Calculated properties

With RPBE on rescaled r2SCAN geometries, we obtain for orthorhombic nickel monosilicide (NiSi) (Pnma) (remark: not checked against measurements) a bulk ballistic G/A along [100] (T = 300 K) of 0.637 ×10¹⁵ S/m².
With PBEsol on rescaled r2SCAN geometries, we obtain for cubic intermetallic IrAl (Pm-3m) (remark: not checked against measurements) a bulk ballistic G/A along [100] (T = 300 K) of 0.343 ×10¹⁵ S/m².
With RPBE on rescaled r2SCAN geometries, we obtain for cubic iridium (Ir) (Fm-3m) (remark: not checked against measurements) a bulk ballistic G/A along [001] (T = 300 K) of 2.01 ×10¹⁵ S/m².
Calculations on cubic cobalt (Co) (Fm-3m) with RPBE on rescaled PBEsol geometries (remark: not checked against measurements) yield a bulk ballistic G/A along [001] (T = 300 K) of 1.64 ×10¹⁵ S/m².
Calculations on cubic gold (Au) (Fm-3m) with PBEsol + non-self-consistent spin-orbit coupling on rescaled r2SCAN geometries (remark: not checked against measurements) yield a bulk ballistic G/A along [100] (T = 300 K) of 0.883 ×10¹⁵ S/m².
Calculations on cubic zirconium mononitride (ZrN) (Fm-3m) with PBEsol on rescaled r2SCAN geometries (remark: not checked against measurements) yield a bulk ballistic G/A along [110] (T = 300 K) of 1.14 ×10¹⁵ S/m².
With RPBE on rescaled r2SCAN geometries, we obtain for TaN (P-6m2) (remark: not checked against measurements) a bulk ballistic G/A along [0001] (T = 300 K) of 0.0280 ×10¹⁵ S/m².
Calculations on CoSi2 (Fm-3m) with RPBE on rescaled r2SCAN geometries (remark: not checked against measurements) yield a bulk ballistic G/A along [110] (T = 300 K) of 0.783 ×10¹⁵ S/m².